| crystal | space group | theory | result |
|---|---|---|---|
| CeCl2NdO2 | P4mm | r2SCAN+U | effective mass of conduction electrons within the a–b plane 1.5 m0; me* along c 5.1 m0 |
| AcO4RbSi | P2_1/m | r2SCAN meta-GGA | electron effective mass along [101] 0.44 m0; electron effective mass me* along the b direction 0.45 m0; electron mass 15° off the [10−1] direction 0.47 m0 |
| CuO7P2Zn | P-1 | r2SCAN meta-GGA | effective electron mass at 11° to the b* axis 12 m0; effective mass mn* for electrons 13° away from the a axis 48 m0 |
| Li2CeCmMo4O16 | P-4 | r2SCAN+U | effective mass of conduction electrons within the a–b plane 1.4 m0 |
| Mg3CdTe4 (magnesium cadmium telluride) | P-4m2 | r2SCAN+rVV10 | effective mass of conduction electrons within the a–b plane 0.19 m0; me* along c 0.21 m0 |
| SrTe | P63/mmc | r2SCAN+rVV10 | effective mass of conduction electrons within the a–b plane 0.35 m0; me* along c 0.63 m0 |
| As2CsRbS4 | C2 | r2SCAN+rVV10 | electron effective mass me* along the b direction 0.58 m0; electron mass parallel to the a-axis 0.61 m0; me* (⊥ ab) 4.1 m0 |
| Sr3ZnNiO6 | R-3c | r2SCAN+U | effective mass of conduction electrons within the a–b plane 8.8 m0; me* along c 9.0 m0 |
| CoO6TeZn2 | C2/c | r2SCAN+U | electron mass 13° off the [10−1] direction 0.30 m0; electron effective mass me* along the b direction 0.32 m0; electron mass 19° off the [101] direction 0.33 m0 |
| Tl3Ho2PuS6 | C2/m | r2SCAN+rVV10 | electron mass parallel to the a-axis 8.5 m0; electron effective mass me* along the b direction 21 m0 |
| AsRb2SbYb2 | P4mm | r2SCAN+rVV10 | effective mass of conduction electrons within the a–b plane 1.2 m0; me* along c 0.46 m0 |
| CuNbO3 (copper niobium oxide) | P-1 | r2SCAN meta-GGA | electron mass 12° off the [1−11] direction 0.86 m0; electron mass 18° off the [110] direction 2.7 m0; electron mass 3° off the [011] direction 5.5 m0 |